Computed values

Mg5Zn6Al (Immm); r2SCAN meta-GGA; real dielectric function ε_1(633 nm): -30; imaginary part of the dielectric function at 633 nm: 18
Sn₂Ni₂NbLa (Pmn2₁); r²SCAN with spin–orbit coupling; spin-splitting energy ΔE (VB): 47 meV; SOC-induced conduction-band spin splitting: 25 meV
Ti2VO2(PO4)2 (P21/c); r²SCAN+U shifted to the HSE06 gap; long-wavelength refractive index: 2.07; electronic dielectric constant: 4.27; refractive index at a wavelength of 589 nm: 2.46; optical anisotropy Δn in the long-wavelength limit: 0.246; birefringence (λ = 589 nm): 0.199; direct absorption onset at α = 1 μm⁻¹: 1.87 eV
CaHBr (P4/nmm); HSE06 hybrid DFT; theoretical smallest direct band-gap energy E_g,dir: 5.19 eV; theoretical energy gap including spin-orbit interaction: 5.15 eV
MoTi₃C₃ (Cmcm); r2SCAN meta-GGA; modulus of rigidity: 158 GPa; E-modulus: 391 GPa; transverse contraction ratio: 0.23; ρ: 5.81 g/cc; K: 246 GPa; Ranganathan–Ostoja-Starzewski anisotropy index: 0.06
In₄Pt₄Pd₅ (I4/m); r2SCAN meta-GGA; small-sphere absorption in water over the 400–700 nm range: 21 μm²/μm³; small-sphere absorption in water over the 700–1350 nm range: 4.9 μm²/μm³
CuPd₆Co₂ (Fmmm); r2SCAN meta-GGA; m(Co): 2.27 μ_B; m(Cu): 0.08 μ_B
BaSnO2 (P21/c); r2SCAN meta-GGA; ΔE(VB1–VB2): 0.00 eV